DFT results

[the study of adsorption in HSE06 (starting from r2SCAN's structures)] Sc3Ni6Ge2 (space group Im-3m), (110) surface (remark: on one of two sides that nearly tie): ΔE_ads(CH3) at the HSE06 level = -0.07 eV, atomic hydrogen adsorption energy minus CH3 adsorption energy with the HSE06 hybrid functional = -1.28 eV